* Nb5Se2S2 in C2/m: DFT (r2SCAN) ⟨ε2^inter⟩ (800–2500 nm) 37
* fluorite-type PtAl2 in Fm-3m: DFT (r2SCAN) imaginary part of the dielectric constant due to interband transitions at 3 eV 2.6, imaginary part of the dielectric constant due to interband transitions at 5 eV 8.6
* LaMnB4 in Pbam: DFT (r2SCAN) K0 156 GPa
* Tl₂AgCuCl₄ in I4̄2m: r²SCAN shifted to the HSE06 gap + spin-orbit coupling computed E_onset − Eg 0.43 eV, optical absorption edge at 10 μm⁻¹ (direct transitions only) 3.77 eV, α at 589 nm (direct transitions only) 0.00 per μm, photovoltaic efficiency limit of a 0.5 μm film from direct optical transitions 11.0 %
* RbNiAsF₆ in P3: r²SCAN+U saturation magnetization 0.15 T
* SrPt₂SnGe in P4/nmm: DFT (r2SCAN) Fermi-level density of states 0.41 per eV per atom
* Hf₄ZrC₄ in I4/m: DFT (r2SCAN) Vzz at the Hf nucleus 16.6 ×10²¹ V/m², η of the EFG at Hf 0.22, magnitude of CQ(Hf) 1351 MHz, frequency of the uppermost Hf NQR line 288 MHz, Vzz at the Zr nucleus 20.0 ×10²¹ V/m², η of the EFG at Zr 0.00
* C₁₄H₁₅BrN₂O in P1̄: r²SCAN+rVV10 electron effective mass mn* (density of states) 6.3 m_0, effective density of states in the conduction band at room temperature 4e+20 cm^-3, energy difference between the first and second conduction bands 0.07 eV, hole mass 22 m_0, density of states effective mass of holes 13 m_0, effective density of states in the valence band at room temperature 1.2e+21 cm^-3
* BaIrZnGa₂ in P4/mmm, 193Ir nuclear gamma resonance (NGR) spectrum: DFT (r2SCAN) Ir isomer shift δ (vs. Ir metal) 0.30 mm/s
* AgPtO₃ in R3̄: DFT (r2SCAN) computed Eg 0.00 eV
* La6Co2Au in Immm: DFT (r2SCAN) Au 5d electron count per atom (filled states) 9.5, centre of gravity of the occupied Au 5d states with respect to the Fermi energy -4.71 eV
* SnIrS4 in C2/m: hybrid DFT (HSE06) largest sphere-integrated Ir moment magnitude 0.23 μB, largest sphere-integrated S moment magnitude 0.11 μB
* K₂S₃ in Cmc2₁: r²SCAN+rVV10 effective mass of electrons 0.61 m_0
* Pd₂TiIn in P6₃/mmc: DFT (r2SCAN) Vzz at the Pd nucleus -4.85 ×10²¹ V/m², η of the EFG at Pd 0.00, magnitude of CQ(Pd) 77.4 MHz, frequency of the uppermost Pd NQR line 23.2 MHz, Vzz at the Ti nucleus 9.27 ×10²¹ V/m², η of the EFG at Ti 0.00
* RbKS in Pnma: r²SCAN+rVV10 splitting of the top two valence bands 0.00 eV
* Ni₂Pd₆Cu₃ in P1̄: DFT (r2SCAN) bare plasma frequency ωpl 4.50 eV, root-mean-square Fermi velocity 4.25 ×10⁵ m/s, figure of merit ρ0λ 13.2 ×10⁻¹⁶ Ω m², minimum plasma energy ħω_p 4.07 eV, ωp,max 4.93 eV, resistivity × MFP along the best axis 11.3 ×10⁻¹⁶ Ω m²